Calculated properties

Cu3NiCo4 (space group R-3m), neutral cobalt vacancy (next to 6 Co, 4 Cu and 2 Ni), relative to the pure elements, supercell of 32 atoms by GGA-PBEsol → defect formation enthalpy ΔH_f 1.77 eV
MoWNb2 (space group P4/mmm), neutral carbon in an interstitial position, relative to the pure elements, supercell of 32 atoms by SOGGA (remark: doubtful: it includes the strain energy of another functional's geometry) → defect formation enthalpy ΔH_f -0.06 eV
BiNbMg14 (space group P-6m2), neutral magnesium vacancy (next to 1 Bi, 10 Mg and 1 Nb), relative to the pure elements, supercell of 48 atoms by vdW-DF2 (remark: doubtful: it includes the strain energy of another functional's geometry) → defect formation enthalpy ΔH_f 0.55 eV
Cd6S5Se (space group P2/m), neutral Cd interstitial, 48-atom cell, from the pure elements by r2SCAN+SOC (remark: doubtful: it includes the strain energy of another functional's geometry) → defect formation enthalpy ΔH_f 1.91 eV
RuNbK2O6 (space group Fm-3m), neutral oxygen vacancy, relative to the pure elements, supercell of 30 atoms by MACE-MPA-0 (machine-learned potential) → defect formation enthalpy ΔH_f 2.78 eV
In3Te (space group R-3m), neutral H interstitial, 28-atom cell, from the pure elements by GGA-PBEsol → defect formation enthalpy ΔH_f 0.84 eV
CaMg2MnSe4 (space group Fmmm), neutral Ca vacancy, 32-atom cell, from the pure elements by MS0 (remark: doubtful: it includes the strain energy of another functional's geometry) → defect formation enthalpy ΔH_f 4.22 eV
Ga2Hf8C3N3 (space group P-3m1), neutral hafnium vacancy (next to 3 N), relative to the pure elements, supercell of 48 atoms by SevenNet-l3i5 (machine-learned potential) → defect formation enthalpy ΔH_f 2.36 eV